When GaFr₃F₆ (space group Fm3̄m, cubic) is calculated with r2SCAN shifted to the HSE06 gap+SOC, the threshold energy for direct absorption of 10 per micrometer is 8.46 eV, the absorption coefficient at 589 nm from direct transitions is 0.00 per μm and the ideal solar cell efficiency for a 0.5 μm thick absorber with direct absorption only is 0.0 %.